Calculated properties

According to r2SCAN+SOC, Co2Ni6Rh (C2/m) has a MAE per unit volume of 1.07 MJ/m³, an anisotropy energy E_ani of 0.083 meV per magnetic atom, an anisotropy field of 2.5 T, a κ (magnetic hardness) of 1.07 and a theoretical maximum energy product of 235 kJ/m³.

According to r2SCAN+SOC, FeNi3 (R-3m) has a MAE per unit volume of -0.14 MJ/m³ and an anisotropy energy E_ani of -0.0096 meV per magnetic atom. In the lab, FeNi3 (Pm-3m) shows a magnetic anisotropy constant of -0.0025 MJ/m³ (K1, atomically ordered).